Zr4GaC2S [P-6m2] by HSE06 => theoretical band-gap energy 0.00 eV